compound, symmetry, system, functional, remark, result
silicon-rich hydrogenated amorphous silicon nitride (SiN:H) with 13% H (modelled as Si52N56H16), -, "reaction Si-N + NH3 → Si-NH2 + H-N of one molecule with one Si-N bond, at one 1.75 Å bond picked for a low transition state, with the attacked Si bonded to 3 N and 1 Si, and the leaving N to 1 H and 2 Si at angles of 109° and 123° to the bond", r2SCAN+rVV10, "barely checked against measurements; the glass is a bond-switching model; probably about 0.2 eV too low, to judge by coupled cluster on molecules; the attacked bond doesn't fully break", transition-state energy relative to the gas-phase molecule and pristine glass 0.26 eV; E_act with respect to the molecule's most favorable state next to the bond 1.21 eV
magnesium oxide, Fm-3m, "V_O, neutral charge state", HSE06 (partly with r2SCAN force constants) + T-matrix and Boltzmann transport, the same calculation in r2SCAN missed its lab check; the change in the bonds probably reaches beyond the atoms calculated; a lower structure may have been missed; this charge state may not be the stable one, number density of defects degrading the 300 K lattice thermal conductivity by 10% 1.5e+20 cm^-3
"hydroxylated hexagonal La2O3(0001), with 10.0 OH per nm²", -, surface O atom (bonded to H and 2 La; accepting an H bond from O; level with the surface's top heavy atom), r2SCAN on r2SCAN+rVV10 geometries, "one of several forms of this termination; the surface is metastable, as it has a lower form", ground-state partial charge on O from Bader analysis -1.32 e
bare Au(111) surface, -, "ordered monolayer of the thiol C2H6S (R-SH → RS* + ½ H2, R = ethyl)", r2SCAN+rVV10 on rev-vdW-DF2 geometries, this kind of calculation missed its lab check; without the metal adatoms that real thiolates bind; without the herringbone reconstruction, "molecular areal density of lowest energy per molecule (candidates 3.92, 4.58 and 5.49) 4.58 molecules/nm²"